Calculated properties

Sr2ScNpO6 (P21/c) | r²SCAN+U | total magnetic moment per atom: 0.00 Bohr magnetons per atom